Simulation summary

- BrCuLaO7Ta2 (P4/mmm, No. 123): r2SCAN+U NN Ta–O separation 1.78 angstrom, NN Cu–O separation 1.84 angstrom, NN La–O separation 2.66 angstrom, NN Cu–Br separation 2.75 angstrom
- La-Ag-In compound La2AgIn (P4/mmm, No. 123): r2SCAN meta-GGA NN La–Ag separation 3.32 angstrom, NN La–In separation 3.42 angstrom
- Ru-Zn compound RuZn3 (Pm-3m, No. 221): r2SCAN meta-GGA NN Ru–Zn separation 2.66 angstrom
- CsFeO5Rb5Zn (Cm, No. 8): r2SCAN+U NN Fe–O separation 1.87 angstrom, NN Zn–O separation 1.87 angstrom, NN Rb–O separation 2.70 angstrom, NN Cs–O separation 3.05 angstrom
- nickel ruthenium arsenide NiRuAs (F-43m, No. 216): r2SCAN meta-GGA NN Ni–As separation 2.40 angstrom, NN Ru–As separation 2.40 angstrom
- GeS4Se3Y8 (R-3m, No. 166): r2SCAN meta-GGA NN Y–S separation 2.75 angstrom, NN Y–Ge separation 2.81 angstrom, NN Y–Se separation 2.90 angstrom
- V-Ru-Pt compound V2Ru3Pt3 (Pmmm, No. 47): r2SCAN meta-GGA NN V–Ru separation 2.64 angstrom, NN Ru–Pt separation 2.67 angstrom, minimum Pt–Pt interatomic distance 2.69 angstrom
- manganese gallium sulfide Mn2Ga2S5 (P-3m1, No. 164): r2SCAN+rVV10 NN Ga–S separation 2.19 angstrom, NN Mn–S separation 2.51 angstrom
- yttrium cobalt boride YCo2B2 (C2/c, No. 15): r2SCAN meta-GGA minimum B–B interatomic distance 1.80 angstrom, NN Co–B separation 2.00 angstrom, NN Y–B separation 2.69 angstrom
- cesium gold bromide Cs2AuBr5 (I4mm, No. 107): r2SCAN+rVV10 NN Au–Br separation 2.48 angstrom, NN Cs–Br separation 3.70 angstrom
- Sc6PdZn3 (P21/m): r2SCAN meta-GGA NN Sc–Pd separation 2.73 angstrom, NN Sc–Zn separation 2.77 angstrom, minimum Sc–Sc interatomic distance 2.97 angstrom
- sodium strontium cadmium fluoride NaSrCdF6 (P312, No. 149): r2SCAN meta-GGA NN Cd–F separation 2.14 angstrom, NN Na–F separation 2.26 angstrom, NN Sr–F separation 2.43 angstrom
- sodium tungsten oxide Na2W2O7 (Cmc2_1, No. 36): r2SCAN meta-GGA NN W–O separation 1.74 angstrom, NN Na–O separation 2.38 angstrom
- indium vanadium oxide InVO4 (I4_1/amd, No. 141): r2SCAN meta-GGA NN V–O separation 1.71 angstrom, NN In–O separation 2.14 angstrom
- La3InSn2 (Pnma): r2SCAN meta-GGA NN In–Sn separation 2.92 angstrom, NN La–In separation 3.22 angstrom, NN La–Sn separation 3.23 angstrom
- Mg-W-Ir compound Mg3WIr4 (P4/mmm, No. 123): r2SCAN meta-GGA NN Mg–Ir separation 2.65 angstrom, NN W–Ir separation 2.65 angstrom